First-principles data

thermal ALD of Mo on Mo(321) from MoO2Cl2, then CH3OH, doses: 10 Pa for 2 s then 100 Pa for 10 s, with 5 s purges
functional: a mean-field microkinetic model on r2SCAN+rVV10//rev-vdW-DF2 (worse than guessing on published processes)
remark: this model missed its lab check; every site acts as a step edge in the model; saturation is unsure, as dense layers rebuild the surface; no growth of Mo, with solid MoO2 favoured; that may be false, as this functional puts deposition too far uphill; not yet steady
net per-cycle Mo growth at 200 °C: 0.00 atoms/nm²